Compound	Space group	Case	Functional	Remark	Result
hydroxylated (-111) surface of monoclinic HfO2 with 2.3 terminal OH/nm² and 2.3 bridging OH/nm²	-	band of the Hf-O stretch of OH bonded to Hf (one mode per cell) at the reacting site after the step O-H* + O-Hf(OH)3* → (O)2Hf(OH)2* + H2O (earlier: HfCl4 binds at O-H and loses Cl as HCl, then H2O replaces the grafted group's Cl with OH, releasing HCl (three times)), 1.3 nm² surface cell	r2SCAN+rVV10	the product may have lower forms	average length of the stretching bonds 1.934 angstrom; longitudinal Cartesian force constant between the bonded atoms 24.7 eV/Å²
amorphous In-Ga oxide (In:Ga = 2:1)	-	In atom (bonded to 6 O at 2.11 to 2.29 Å), defect-free, quenched sample 3	r2SCAN	such values missed their lab check, which had only other elements; a learned potential made the glass	C_Q(¹¹⁵In) 133 MHz; η_Q 0.85
rutile SnO2	P42/mnm	Mo on Sn's site, charge +1, spin 1/2, about D2h symmetry, nucleus: Sn with 6 O at 2.06 to 2.11 Å, 3.73 Å from the atom with the most spin, mean of 4 alike	PBEsol on HSE06 geometries	the isotropic part lacks core polarization	isotropic ¹¹⁹Sn hyperfine coupling constant A_iso -34.9 MHz; axial component b of the tin-119 hyperfine tensor (A∥ = A_iso + 2b) -5.11 MHz
clean Ge(100)-p(2×2) with buckled dimers	-	O atom (bonded to C) of intact adsorbed CO, 0.78 nm⁻² coverage	r2SCAN on r2SCAN+rVV10 geometries	less sure, as electrons probably drifted into a level that the hole pulls down	net Bader charge of the core-ionized oxygen atom, core-hole charge included -0.69 e; core-hole-induced increase in the adsorbate's Bader electron count (overestimates CT) 0.89